Compound	Space group	Case	Theory	Remark	Result
Al$_8$AsCd$_2$P$_5$Sb$_2$Se$_2$	Pm, #6	-	WC	doubtful: it includes the strain energy of another functional's geometry	formation energy referenced to the Pm phases of CdAl$_4$SbAs$_3$Se and CdAl$_4$SbP$_3$Se -0.122 meV atom⁻¹
Au$_3$Pd$_4$Sn$_2$	C2/m, #12	(001) surface plane, 8.4 Å thin film	DFT-r2SCAN	-	surface energy γ 1.25 J/m^2
Ba3Bi2S8	P-3m1	-	DFT-PBEsol	-	atomic volume 28.3 Å^3/atom
MgLa2CoC	P4/mmm	B substituting for C, 1 in 6	DFT-HSE06	-	substitution energy E$_{sub}$ 0.36 eV
α-C$_3$Mg$_2$	-	Re dopant on a Mg site, 4.17% Re doping	DFT-r2SCAN	doubtful	largest atomic spin magnetic moment 0.358 Bohr magnetons
C$_2$N$_4$NbTi$_5$	P3m1, #156	neutral vacancy on the N sublattice (site 4 of 4), vs. pure elements, 48 atoms/cell	DFT-HSE06	doubtful: it includes the strain energy of another functional's geometry	formation energy 2.45 eV
Ba2AgIn7	P-4m2	neutral In vacancy (site 1 of 5), 30-atom cell	SOGGA	-	density of electronic states g(E) within roughly 0.4 eV on either side of the Fermi level 0.447 states/eV per atom
B2 AlDy	-	(110) surface plane, 5.0 Å thin film	DFT (LDA)	doubtful: the cells may be in different spin or electronic states, so their differences needn't come from the stated change	magnetic moment per atom 2.59 Bohr magnetons per atom
TiSi3C4	P3m1	-	PBEsol+DMFT	-	highest long-lived on-site d-electron moment in the paramagnetic (PM) phase 0.033 Bohr magnetons; maximum short-time (τ = 0) d-shell moment 1.478 Bohr magnetons
CdZn3S3Se	Cm	(010) surface, 9.8 Å film	MS-PBEl	doubtful: it includes the strain energy of another functional's geometry	surface energy γ 0.28 J/m^2
Si$_3$Y	I4/mmm, #139	-	PBEsol+U	-	density of electronic states g(E) within roughly 0.4 eV on either side of the Fermi level 0.369 states/eV per atom
GeTa$_2$	I4/mcm, #140	-	DFT-r2SCAN	-	density of electronic states g(E) within roughly 0.4 eV on either side of the Fermi level 0.557 states/eV per atom
Cu$_5$HfSc$_4$	P4/mmm, #123	-	DFT-PBEsol	-	lowest q = 0 optical phonon frequency ν$_{opt}$ (minus sign if imaginary) 51.34 cm^-1
CoFe$_2$Ni$_4$	I4/mmm, #139	-	DFT-PBEsol	doubtful: a reported test of magnetic order or of stability may not show what is said of it	largest atomic spin magnetic moment 2.445 Bohr magnetons
MgO$_3$Ru	P6$_3$22, #182	-	HSEsol	-	atomic volume 10.6 Å^3/atom
CCl$_6$SeSr$_6$	P4/mmm, #123	neutral C antisite on the Cl site (site 1 of 3), vs. pure elements, 28 atoms/cell	PET-OMat-S (machine-learned potential)	-	formation energy 7.62 eV